Q: What does PBEsol give for the point defect Al<sub>Zr</sub><sup>0</sup> in Zr<sub>2</sub>AlC MAX phase (P6<sub>3</sub>/mmc, #194) (32-atom supercell)?
A: The average outward breathing displacement of the defect's nearest neighbours is 0.002 Å and the maximum change in position of a host atom is 0.136 Å.

Q: What does r2SCAN+D3(BJ) give for a neutral Mo-on-Ta antisite (site 2 of 2) in Ta2TiMoS8 (Pmm2) (24-atom cell)?
A: The average outward breathing displacement of the defect's nearest neighbours is -0.026 Å and the maximum change in position of a host atom is 0.053 Å.

Q: What does PBEsol give for the point defect V<sub>Pd</sub><sup>0</sup> in face-centered cubic Pd (27-atom supercell)?
A: The average outward breathing displacement of the defect's nearest neighbours is -0.042 Å and the maximum change in position of a host atom is 0.042 Å.

Task: estimate the LDA result for the point defect I<sub>Cl</sub><sup>0</sup> in Cs<sub>2</sub>ClI (R-3m, #166) (28-atom supercell).
Answer: average outward breathing displacement of the defect's nearest neighbours 0.227 Å and maximum change in position of a host atom 0.250 Å

Task: estimate the PBE result for a neutral Ge vacancy (site 2 of 4) in SnSiGe2 (P3m1) (32-atom cell).
Answer: average outward breathing displacement of the defect's nearest neighbours -0.252 Å and maximum change in position of a host atom 0.301 Å

Task: estimate the PBE result for the point defect V<sub>Ge</sub><sup>0</sup> (site 1 of 2) in Si<sub>2</sub>CGe (P3m1, #156) (32-atom supercell).
Answer: average outward breathing displacement of the defect's nearest neighbours -0.555 Å and maximum change in position of a host atom 1.803 Å

Task: estimate the PBEsol result for a neutral Fe vacancy in FeCo2NiB2 (Cm) (36-atom cell).
Answer: average outward breathing displacement of the defect's nearest neighbours -0.036 Å and maximum change in position of a host atom 0.083 Å

Q: What does PBEsol give for the point defect Mg<sub>Cd</sub><sup>0</sup> in Mg<sub>3</sub>CdO<sub>4</sub> (Pm-3m, #221) (32-atom supercell)?
A: The average outward breathing displacement of the defect's nearest neighbours is -0.116 Å and the maximum change in position of a host atom is 0.116 Å.

Q: What does r2SCAN give for the point defect V<sub>Cu</sub><sup>0</sup> in Cu<sub>2</sub>InGaO<sub>4</sub> (C2/m, #12) (32-atom supercell)?
A: The average outward breathing displacement of the defect's nearest neighbours is 0.033 Å and the maximum change in position of a host atom is 0.092 Å.

Task: estimate the r2SCAN result for the point defect V<sub>Mg</sub><sup>0</sup> in magnesite (MgCO<sub>3</sub>) (40-atom supercell).
Answer: average outward breathing displacement of the defect's nearest neighbours 0.124 Å and maximum change in position of a host atom 0.136 Å

Q: What does PBE+D3(BJ) give for a neutral Hf-on-Zr antisite in Hf2ZrSe6 (P-3m1) (36-atom cell)?
A: The average outward breathing displacement of the defect's nearest neighbours is -0.017 Å and the maximum change in position of a host atom is 0.018 Å.

Task: estimate the rev-vdW-DF2 result for a neutral Te vacancy (next to 6 Sb) in GeSb2Se2Te2 (R3m) (28-atom cell).
Answer: average outward breathing displacement of the defect's nearest neighbours -0.153 Å and maximum change in position of a host atom 0.301 Å

Q: What does PBEsol give for the point defect V<sub>As</sub><sup>0</sup> (site 4 of 6) in AlB<sub>5</sub>As<sub>6</sub> (Pm, #6) (24-atom supercell)?
A: The average outward breathing displacement of the defect's nearest neighbours is -0.557 Å and the maximum change in position of a host atom is 2.213 Å.

Task: estimate the PBE+D3(BJ) result for the point defect S<sub>Mo</sub><sup>0</sup> in TaWMo<sub>2</sub>S<sub>8</sub> (P-6m2, #187) (36-atom supercell).
Answer: average outward breathing displacement of the defect's nearest neighbours 0.085 Å and maximum change in position of a host atom 0.160 Å

Q: What does r2SCAN give for the point defect V<sub>Co</sub><sup>0</sup> in skutterudite CoSb<sub>3</sub> (32-atom supercell)?
A: The average outward breathing displacement of the defect's nearest neighbours is -0.017 Å and the maximum change in position of a host atom is 0.060 Å.

Task: estimate the PBE result for the point defect V<sub>Ga</sub><sup>0</sup> in In<sub>2</sub>AlGaO<sub>6</sub> (R3, #146) (40-atom supercell).
Answer: average outward breathing displacement of the defect's nearest neighbours 0.188 Å and maximum change in position of a host atom 0.313 Å

Q: What does r2SCAN give for the point defect V<sub>Cu</sub><sup>0</sup> (site 2 of 3) in PtCu<sub>5</sub> (Cmmm, #65) (36-atom supercell)?
A: The average outward breathing displacement of the defect's nearest neighbours is -0.022 Å and the maximum change in position of a host atom is 0.048 Å.

Q: What does PBEsol give for a neutral Cd vacancy in PbCdSe2 (R-3m) (28-atom cell)?
A: The average outward breathing displacement of the defect's nearest neighbours is 0.126 Å and the maximum change in position of a host atom is 0.138 Å.

Task: estimate the PBE+D3(BJ) result for the point defect V<sub>W</sub><sup>0</sup> in WMoSe<sub>3</sub>Te (P3m1, #156) (24-atom supercell).
Answer: average outward breathing displacement of the defect's nearest neighbours -0.036 Å and maximum change in position of a host atom 0.230 Å

Task: estimate the PBEsol result for the point defect V<sub>Mn</sub><sup>0</sup> in MnRh<sub>2</sub>O<sub>4</sub> (Fd-3m, #227) (28-atom supercell).
Answer: average outward breathing displacement of the defect's nearest neighbours 0.158 Å and maximum change in position of a host atom 0.159 Å

Q: What does PBEsol give for the point defect V<sub>Li</sub><sup>0</sup> (6-fold site) in Li<sub>2</sub>CrO<sub>4</sub> (Cmcm, #63) (28-atom supercell)?
A: The average outward breathing displacement of the defect's nearest neighbours is 0.093 Å and the maximum change in position of a host atom is 0.103 Å.

Q: What does LDA give for the point defect Al<sub>Mg</sub><sup>0</sup> in MgAl<sub>2</sub> (P-3m1, #164) (27-atom supercell)?
A: The average outward breathing displacement of the defect's nearest neighbours is -0.026 Å and the maximum change in position of a host atom is 0.028 Å.

Q: What does PBE give for a neutral Mn-on-B antisite in AlB2-type MnB2 (P6/mmm) (24-atom cell)?
A: The average outward breathing displacement of the defect's nearest neighbours is 0.105 Å and the maximum change in position of a host atom is 0.275 Å.

Task: estimate the PBE result for the point defect Mo<sub>Ta</sub><sup>0</sup> in TaWMo (P3m1, #156) (27-atom supercell).
Answer: average outward breathing displacement of the defect's nearest neighbours -0.023 Å and maximum change in position of a host atom 0.036 Å

Task: estimate the PBEsol result for a neutral Al vacancy (site 3 of 5) in GaAl5P6 (P3m1) (36-atom cell).
Answer: average outward breathing displacement of the defect's nearest neighbours -0.169 Å and maximum change in position of a host atom 0.193 Å

Q: What does PBEsol give for a neutral O vacancy in rutile GeO2 (P42/mnm) (24-atom cell)?
A: The average outward breathing displacement of the defect's nearest neighbours is -0.052 Å and the maximum change in position of a host atom is 0.109 Å.

Q: What does PBE+D3(BJ) give for the point defect S<sub>Se</sub><sup>0</sup> (site 2 of 5) in W<sub>3</sub>MoS<sub>3</sub>Se<sub>5</sub> (P3m1, #156) (36-atom supercell)?
A: The average outward breathing displacement of the defect's nearest neighbours is -0.032 Å and the maximum change in position of a host atom is 0.033 Å.

Q: What does r2SCAN+D3(BJ) give for the point defect V<sub>Se</sub><sup>0</sup> (site 4 of 4) in WSSe (Pm, #6) (24-atom supercell)?
A: The average outward breathing displacement of the defect's nearest neighbours is -0.069 Å and the maximum change in position of a host atom is 0.098 Å.

Q: What does PBEsol give for the point defect Mg<sub>Zn</sub><sup>0</sup> in MgZn<sub>2</sub>O<sub>3</sub> (I-4m2, #119) (biaxial ε<sub>∥</sub> = -2.4% on (001), 30 atoms/cell)?
A: The average outward breathing displacement of the defect's nearest neighbours is -0.005 Å and the maximum change in position of a host atom is 0.018 Å.

Q: What does PBEsol give for a neutral Nb-on-Ge antisite (site 1 of 2) in ScGe2NbO8 (I-4) (24-atom cell)?
A: The average outward breathing displacement of the defect's nearest neighbours is 0.095 Å and the maximum change in position of a host atom is 0.188 Å.

Q: What does PBE give for a neutral Co vacancy (next to 8 Co and 4 Mo) in TaMoCo6 (P4/mmm) (32-atom cell)?
A: The average outward breathing displacement of the defect's nearest neighbours is -0.025 Å and the maximum change in position of a host atom is 0.059 Å.

Q: What does PBEsol give for the point defect Al<sub>Sb</sub><sup>0</sup> (site 1 of 5) in AlSb (P1, #1) (30-atom supercell)?
A: The average outward breathing displacement of the defect's nearest neighbours is -0.115 Å and the maximum change in position of a host atom is 0.269 Å.